Calculated properties

Crystal	Symmetry	System	Theory	Remark	Result
rhombohedral Sb2SSe2	#166	sheet, 1 layer thick	HSE06+BSE	-	lowest direct exciton binding energy 0.267 eV; energy of the lowest optically active exciton 1.188 eV
14H-PbI2	-	sheet, 1 layer thick	HSE06+BSE	-	lowest direct exciton binding energy 0.847 eV; energy of the lowest optically active exciton 2.950 eV
cubic Nb3Sr4LiO12	#229	-	HSE06+BSE	-	lowest direct exciton binding energy 0.968 eV; energy of the lowest optically active exciton 3.441 eV; n_BSE(589 nm) 2.211
LaSF	P-6m2	(11-20) surface, 4.1 Å film	HSE06+BSE	doubtful	lowest direct exciton binding energy 1.214 eV; energy of the lowest optically active exciton 1.594 eV
BaMg2PNO8	P3	-	HSE06+BSE	-	lowest direct exciton binding energy 1.149 eV; n_BSE(589 nm) 1.665